Calculated properties

clean (010)-oriented NiSi surface (Pnma convention, b shorter than a and c), Si atom (bonded to O and 3 C) of intact adsorbed SiMe3(OMe), at a coverage of 0.89/nm² by r2SCAN on r2SCAN+rVV10 geometries (remark: the thin slab distorts; the surface is metastable, as it has a lower form; the hole is probably overscreened in this small cell) -> QTAIM charge of Si in the presence of the core hole, including the hole's charge 2.11 e, number of electrons gained by the adsorbate on core-hole formation from Bader analysis, which overestimates the charge transfer 0.42
a-Al₂O₃/a-InGaZnO₄ stack, Ga atom (bonded to 4 O at 1.83 to 1.89 Å; 2.6 Å from the defect's centre; 0.8 Å into the amorphous InGaZnO4 from the interface) at an O vacancy with added 2 H (charge +4; 1.8 Å into the amorphous InGaZnO4 from the interface) in a stack by r2SCAN ΔSCF on HSE06 geometries (remark: atoms' shifts narrowly missed their lab check; one small model of the interface; includes a wider rearrangement of the stack; atoms move off their sites; the passivant doesn't stay bonded at the defect; the defect has rebonded away from its first site) -> Ga 2p core-level shift (CLS) referenced to the same atom in the defect-free cell 1.22 eV
an isolated pair of neutral Tc and Hf atoms, lowest electronic state found, relative to the separate atoms by scalar-relativistic CCSD(T) (remark: not checked against measurements; lacks spin-orbit coupling, which matters here) -> interaction potential at an internuclear distance of 1.1 Å 122.7 eV, interaction potential at an internuclear distance of 1.2 Å 72.33 eV, interaction potential at an internuclear distance of 1.3 Å 41.32 eV
monoclinic indium gallium zinc oxide InGaZnO₄ (P2/m), Ga-Zn pair (Ga_Zn–Zn_Ga), Ga and Zn ordered in rows, charge 0, atom: Zn with 5 O at 1.97 to 2.44 Å, part of the defect by PBEsol ΔSCF on r2SCAN geometries (remark: such values missed their lab check, which had only other elements) -> Zn 2p XPS chemical shift relative to the defect-free host -0.05 eV
amorphous indium gallium zinc oxide with an atomic ratio of In:Ga:Zn = 3:1:1, In atom (with a share of the trapped electrons; neighbours O at 2.15, 2.18, 2.21, 2.22 and 2.25 Å; nearest metal In at 2.89 Å; 2.55 Å from the defect) at interstitial H (charge -1; as a hydroxyl; nearest metals Zn at 2.3 Å, Zn at 2.5 Å, In at 2.5 Å, In at 2.8 Å and Ga at 3.0 Å) by HSE06 on r2SCAN geometries (remark: such values missed their lab check, which had only other elements; a learned potential made the glass; metals trap two of the electrons, and in HSE06 such forms are almost never as stable as charge +1; includes a lasting rearrangement of the glass) -> ¹¹⁵In nuclear quadrupole coupling constant (C_Q) 142 MHz, EFG asymmetry parameter η 0.73
Si(110) with a single hydrogen atom chemisorbed on each first-layer silicon atom, etch step (*Si)(*SiH)SiF2 + HF(g) → (*SiH)SiF3 + *SiH (HF breaking the Si-Si back bond; once the site has reacted with 1 HF), 1.25 nm² surface cell by HSE06-D3(BJ)//r2SCAN+rVV10 with a ωB97M-V cluster correction (remark: r2SCAN+rVV10 missed its lab check on barriers; a higher saddle may lie on the way) -> energy barrier from the adsorbed reactants to the transition state 1.43 eV, relative TS energy (separated reactants = 0) 1.19 eV, backward barrier 3.22 eV
Mg at the Σ13 (431)[-111] symmetric tilt grain boundary in bcc Mo, one solute atom per 1.01 nm² by r2SCAN (remark: not checked against measurements) -> energy change on moving the solute from a substitutional site in bulk Mo to the free-surface site where cleavage leaves it -1.33 eV
aqueous equilibrium [Ce(H2PO4)(H2O)7]²⁺ + H2O ⇌ [Ce(HPO4)(H2O)8]⁺ + H⁺, ligand, in any protonation state: phosphate by LC-ωPBE-D3(BJ)/SMD//B3LYP-D4 with no outer waters and a literature proton hydration energy (remark: the same calculation in ωB97M-V/SMD missed its lab check; the method's mean absolute error on like measurements is 4.1 log units) -> acid dissociation constant (pKa) at 25 °C 5.7
product adduct in the gas-phase ligand-exchange reaction of HfCl₄ with AlI₃ to give HfCl₃I and AlClI₂, singlet state by ωB97X-D3(BJ) -> entropy with respect to the infinitely separated reactants (298 K, 1 bar) -177.2 J/(mol K), Hf–I distance for the extra bond between the two reactants 3.01 Å, Mayer bond order of the additional Hf–I bond between the two reactants 0.50, Cl–Al distance for the extra bond between the two reactants 2.19 Å, Mayer bond order of the additional Cl–Al bond between the two reactants 0.88, net Hirshfeld charge on the first reactant moiety -0.08 e
gas-phase DEA channel Rh(OH) + e⁻ → Rh⁻ + OH by r2SCAN-D4//ωB97X-D3(BJ) (remark: not checked against measurements; an atom's spin-orbit lowering may be too small) -> Eth (thermochemical, 0 K) 2.04 eV
aqueous [WO2(C2H4O2)2(OH)2], distorted octahedral, singlet, ligand bound by 2 carboxyl O, protonated at carboxyl O ×2; ligand, in any protonation state: acetate by ωB97M-V/SMD//B3LYP-D4 with no outer waters -> WBI(W–O_carboxyl) 0.23, smallest W–O(oxo) WBI 1.69, maximum W–O(oxo) Wiberg bond index (WBI) 1.71, minimum tungsten–hydroxide Wiberg bond index 0.64, largest W–hydroxide Wiberg bond order 0.68
one Cl atom replacing one O atom in amorphous In-Ga-Zn oxide (In:Ga:Zn atomic ratio 1:3:2), Fermi level at the conduction-band minimum, relative to ½Cl₂ and ½O₂ by HISS (remark: a learned potential made the glass; not checked against measurements) -> σ(E_f) over sites, q = +1 0.32 eV
4H-SiC (P6₃mc), Fe at an interstitial site, 4H structure, charge state +2, defect density 1e20 cm^-3, orientationally averaged, electron-phonon scattering not included by HSE06 (partly with r2SCAN force constants) + T-matrix and Boltzmann transport (remark: the same calculation in r2SCAN missed its lab check on dopants that give free carriers; the defect's scattering is probably a little low) -> phonon thermal conductivity at 300 K with mean free paths limited to 20 nm by boundary scattering 24.9 W/mK, phonon thermal conductivity at 300 K with mean free paths limited to 100 nm by boundary scattering 54.8 W/mK, phonon thermal conductivity at 300 K with mean free paths limited to 1000 nm by boundary scattering 111 W/mK
aqueous cleavage of the Si-O bond of Si(OH)-O at a corner of the prism Si6O9, on the edge between its two triangles, whose other corners bear H (a cluster model of SiO2) by water (helped by H3PO4), 3 added explicit waters, c(etchant) = 1 mol/L, along the associative path by r2SCAN-D4/SMD//B3LYP-D4 (remark: this method missed its lab check) -> Gibbs free energy of the reactant complex relative to the separated reactants at 25 °C 13.5 kJ mol⁻¹, activation free energy from the separated reactants to the first transition state (Si–O bond formation) at 25 °C 57.7 kJ mol⁻¹, relative Gibbs energy of intermediate 1 (adduct, 25 °C, separated reactants = 0) 44.1 kJ mol⁻¹, Gibbs free energy of TS2 (2 H transfers) relative to the separated reactants at 25 °C 58.2 kJ mol⁻¹, relative Gibbs energy of the adduct INT2 (25 °C, separated reactants as zero) 61.2 kJ mol⁻¹, ΔG of TS3 vs. separated reactants (Si-O bond breaking, 3 H transfers, 25 °C) 85.8 kJ mol⁻¹
gas-phase bond fission of CFClBr yielding CFCl + Br by r2SCAN-D4//ωB97X-D3(BJ) (remark: not checked against measurements) -> dissociation energy at 0 K 2.18 eV
InP (F-43m) with Mg on 3.7% of the In sites (7.3×10²⁰ cm⁻³), periodic array of neutral dopants, at the undoped r2SCAN+rVV10 lattice, no spin-orbit coupling by HSE06 on r2SCAN geometries (remark: not checked against measurements) -> VBM shift upon doping, with host-core alignment 0.063 eV, retained spectral weight at the valence band maximum (VBM) 99 %, Mg character of the VBM 0.3 %, ΔEC on doping (host-core aligned) 0.084 eV, spectral weight retained by the conduction band edge 97 %, Mg contribution to the conduction band minimum 0.2 %
C54 TiSi₂ (Fddd), Pd replacing Ti by r2SCAN (remark: not checked against measurements) -> defect relaxation volume -0.5 Å3, strain derivative of the formation energy under tensile biaxial strain in the (001) plane 12 meV/%, strain coefficient of the formation energy for uniaxial stress along [100], tension positive 33 meV/%
free-standing (011) slab of monoclinic (P21/c) ZrO₂ with 8 cation layers, adsorbate: O as peroxide, atoms added per face per cell: 1, cell area: 38 Å² by PBEsol on r2SCAN+rVV10 geometries (remark: not checked against measurements) -> γ_surf (mean of both faces, relative to the crystal and free O2 at 0 K) 1.49 J/m2, ΔE vs. bulk m-phase (P21/c) and free O₂ at 0 K 440.9 meV per cation, adsorption energy per O atom as peroxide, relative to the bare film and O₂ (negative if favorable) -0.001 eV, abs(E_vac(top face) − E_vac(bottom face)) 0.01 eV
rupture of the silicon–oxygen bond of the low-k organosilicate model compound Si(OSiH₃)(CH₃)₂-OSiH₃ by H₃PO₄ in an aqueous medium, 1 M etchant, +3 explicit H2O, direct reaction, no adduct formed by r2SCAN-D4/SMD//B3LYP-D4 (remark: this method missed its lab check) -> Gibbs free energy barrier at 25 °C (largest rise from the reactants or any preceding minimum) 91.7 kJ mol⁻¹, log₁₀(k_TST/s⁻¹) per bond (25 °C, [etchant] = 1 M) -3.3
gas-phase reaction TiCl3(OSiH3) → TiCl3 + OSiH3 by PBE0-D3(BJ) -> Ti-L bond length in the reactant (L = leaving ligand, bound through O) 1.742 Å, total Wiberg-Mayer bond order to the dissociating ligand 1.13, relaxed force constant of the cleaved bond, before cleavage 472 N/m, QTAIM charge of the leaving ligand in the reactant -0.50 e, unrelaxed electronic dissociation energy 480 kJ mol⁻¹
gas-phase dissociative electron attachment e⁻ + ScMe2 → ScMe + CH3⁻ by ωB97M-V//ωB97X-D3(BJ) (remark: not checked against measurements; spin-contaminated) -> Eth (thermochemical, 0 K) 2.48 eV
a single Si adatom on Ni(111) by transition-state theory on r2SCAN+rVV10 with RPBE's prefactor (remark: this method missed its lab check on barriers; only a scale, as the barrier is under 3 kT) -> hop frequency per pathway in the easiest direction at 250 °C 2.9e+11 s⁻¹, hop frequency per pathway in the easiest direction at 400 °C 5.2e+11 s⁻¹
β-Ga₂O₃ (space group C2/m) doped with 1.6×10²¹ cm⁻³ I (2.78% substitution on the O sublattice), periodic array of neutral dopants, site beside 3 Ga (1 of them tetrahedral), at the undoped r2SCAN lattice, no spin-orbit coupling by LAK on r2SCAN geometries (remark: not checked against measurements; forms that distort the whole host were lower; the valence band edge is ill-defined) -> valence band edge shift due to doping (lowest split component) -0.149 eV, spectral weight of the lowest sublevel of the split valence band edge 56 %, change in energy with doping of the next-to-lowest level arising from valence band edge splitting -0.039 eV, share of the valence-band-edge spectral weight in the second-lowest split level 11 %, shift on doping of the third-lowest level into which the valence band edge splits 0.792 eV, spectral weight of the third-lowest level into which the valence band edge splits 18 %
antipolar orthorhombic (Pbca) Hf₀.₅Zr₀.₅O₂ doped with 12.5 cat.% Lu, charge-compensated by oxygen vacancies on 3.12% of the O sites, 0 GPa, Hf₁₄Zr₁₄Lu₄O₆₂ quasirandom supercell, single configuration by r2SCAN+rVV10 (remark: not checked against measurements) -> shortest edge length of the pseudo-cubic unit cell 5.061 Å, intermediate axis length of the pseudocubic unit cell 5.107 Å, length of the longest pseudocubic cell edge 5.232 Å
orthorhombic calcium silicide CaSi (Cmcm), missing Si atom by PBEsol (remark: the same calculation in r2SCAN missed its lab check on diffusion in compounds; a lower path may exist) -> migration energy along a 3.50 eV, diffusion activation energy Q along the a axis, defect formation plus migration, stoichiometric composition at 300 °C 5.08 eV, migration energy along the b axis 3.50 eV, Qb (formation plus migration), stoichiometric composition at 300 °C 5.08 eV
rutile GeO₂, Cr at an interstitial site by DD-RSH-CAM (remark: a lower state may be missing; this method missed its lab check on levels) -> luminescence band width at 300 K for capture of a hole by the defect with charge +2 0.96 eV
the reaction SiClCH3* → CH3* + SiCl* on Si-terminated PtSi(011) (axes b < a < c) by rev-vdW-DF2 (remark: not checked against measurements) -> ΔEr (each adsorbed species calculated separately) -0.50 eV
(0001) surface of β-Si₃N₄ with 6.0 OH and 6.0 NH groups per square nanometre, inhibitor layer of bis(dimethylamino)dimethylsilane (bound by SiMe2(NMe2)2 + H* → SiC4H12N* + C2H7N), inhibitor coverage 0.7 nm⁻² (molecules), 1.50 nm² cell by r2SCAN+rVV10 (remark: the slab has a lower form) -> θ_vdW 0.29, diameter of the largest opening between the molecules 7.3 Å, mean h_top of the molecules, measured from the surface 3.6 Å
gas-phase dissociative ionization e⁻ + WMe4 → WMe3 + CH3⁺ + 2 e⁻ by ωB97M-V//ωB97X-D3(BJ) (remark: not checked against measurements) -> Eth (thermochemical, 0 K) 12.74 eV
F⁻ + HfF₃(PH₃)⁺ ion-pair channel of gas-phase HfF₄(PH₃) under electron impact by r2SCAN-D4//ωB97X-D3(BJ) (remark: not checked against measurements) -> Eth (thermochemical, 0 K) 9.74 eV
clean Ru(0001) surface, RuO4 adsorbed on a full inhibitor layer of pivalic acid (bound by tBuCOOH → C5H9O2* + ½ H2; 3.8 per nm²), less one molecule per cell,, 1.57 nm² supercell by r2SCAN+rVV10 (remark: not checked against measurements; the inhibitors move aside, over an unknown barrier) -> adsorption energy for molecular (undissociated) adsorption, negative if favorable -4.77 eV
bare Ir(111) surface, ordered monolayer of the thiol C4H10S (R-SH → RS* + ½ H2, R = butyl), 3.93 molecules/nm², 1 per cell by optB88-vdW on rev-vdW-DF2 geometries (remark: not checked against measurements; a thicker slab probably binds a little more strongly) -> energy of reaction per attached molecule starting from the unfunctionalised substrate and the gas (negative if downhill) -2.07 eV